DFT results

compound, space group, system, functional, remark, isotropic hyperfine constant a(²⁵Mg) [MHz], ²⁵Mg axial hyperfine parameter b (A∥ = a + 2b) [MHz]
MgO, Fm-3m, "N on O's site next to N on O's site, charge +3, spin 1/2, about C2v symmetry, nucleus: Mg with 4 O at 1.89 to 2.11 Å and 2 N at 1.98 to 2.54 Å, 2.54 Å from the atom with the most spin, mean of 2 alike", DD-PBE0 on HSE06 geometries, the isotropic part lacks core polarization, -12.3, -1.60